Computed values

Within PBE, half-Heusler TiNiSn in F-43m (+2.25% biaxial strain in the (001) plane, other dimensions held) is found to have a strain-induced change in total energy of 14.64 meV/atom and an average in-plane stress (tensile positive) of 5.890 GPa.
Within PBE, Ge₅SiN₈ in I4̄ is found to have a lattice parameter a of 6.830 Å, a cell length c of 6.768 Å, a mass density of 5.294 g cm⁻³ and an average nearest-neighbor distance ⟨d_NN⟩ of 1.819 Å.
Ga₃AlO₆ in R3 (biaxially strained by +0.8% in the (0001) plane) was studied in PBEsol, where its conduction-band effective mass equals 0.27 m_e.
Within WC, NaLaHf₂O₆ in I4̄2m is found to have a cell volume per atom of 13.2 Å³/atom.